First-principles data

Crystal	Symmetry	Theory	Remark	E_f [eV/atom]
CsCa2BiO5	Immm, orthorhombic	DFT-HSE06	-	-1.90
Cs2InCrI6	Fm-3m, cubic	DFT-r2SCAN	not the ground state	-1.23